With PBEsol, we obtain for calcium zinc phosphide (CaZn₂P₂) [P3̄m1] ((112̄0)-plane biaxial strain: -0.75%) a me* of 0.32 m0.